## YCr₂CoC (P4/mmm)
DFT-HSE06 results
remark: doubtful: it relaxed to a cell whose proportions differ from the given one's by over 8%
computed band gap: 0.00 eV

## PtInF₆ (C2/m), two-dimensional structure, thickness 1 layer
optB88-vdW results
remark: doubtful: the average over energy may be far from the value at the Fermi level itself, and can even change the other way
density of states N(E) averaged over approximately E_F ± 0.2 eV: 0.580 states/eV per atom

## Na₂PtSe₂ (Cmc2₁), (100) facet, 3.7 Å thick layer
DFT-r2SCAN results
surface energy per unit area: 0.65 J m⁻²

## CaAg2Zn2 (I4/mmm), (100) surface, 6.3 Å film
r²SCAN+D3(BJ) results
computed band gap: 0.00 eV

## CuBC4N4 (P-43m), Se substituting for N, 12.5% Se
DFT-r2SCAN results
remark: doubtful: the cells may differ in a second way, such as a distortion that only some of them made, so their differences needn't come from the stated change
avg. dopant–NN distance: 1.706 Å
atomic volume change ΔΩ/Ω_0: 1.912 %

## TaNiP (Pnma), (010) facet, 3.6 Å thick layer
r²SCAN+rVV10 results
E_vac − E_F: 4.62 eV

## RbTlS₂O₈ (R32), substitutional tellurium impurity at the sulfur site, sublattice concentration 1/8
DFT-PBEsol results
computed largest spacing between adjacent energy levels near the Fermi level: 1.981 eV
computed energy of the lowest unoccupied state relative to the highest occupied state: 1.981 eV

## ordered Ga₀.₂Al₀.₈P₀.₂As₀.₈ (Imm2), (100) facet, 4.0 Å thick layer
DFT-HSE06 results
valence band maximum below the vacuum level: 6.15 eV

## Sc₄Ga₂O (I4/mmm), (100) facet, 8.4 Å thick layer
DFT-r2SCAN results
E_vac − E_F: 3.05 eV

## Pt₂Te₃ (R3̄m)
DFT-r2SCAN results
density of states N(E) averaged over approximately E_F ± 0.4 eV: 0.297 states/eV per atom

## MgSc₃Fe₈ (R3m), neutral antisite magnesium on the scandium sublattice (next to 12 Fe, 1 Mg and 3 Sc), 36-atom cell, μ_i = μ_i(pure element)
r²SCAN+rVV10 results
remark: doubtful: it includes the strain energy of another functional's geometry
formation enthalpy: 1.17 eV

## CsYCdBr6 (P312)
PET-OMAD-S (machine-learned potential) results
formation energy from the elements: -1.67 eV atom⁻¹

## ZrV₂Te₆ (C2/m)
r²SCAN+D3(BJ) results
density of states N(E) averaged over approximately E_F ± 0.2 eV: 0.533 states/eV per atom
spin polarisation in the vicinity of the Fermi level: 48.93 %
maximum atom-resolved spin moment: 1.818 μB

## ordered Sn₀.₅Si₀.₃₇₅Ge₀.₁₂₅ (P3m1)
DFT-r2SCAN results
formation energy from the elements: 0.10 eV atom⁻¹

## BaMgAsH (P3m1), (11-20) surface, 9.0 Å film
HISS results
computed band gap: 2.61 eV

## Cs₂RbAsF₆ (Fm3̄m), (110) facet, 10.0 Å thick layer
r²SCAN+rVV10 results
surface energy per unit area: 0.36 J m⁻²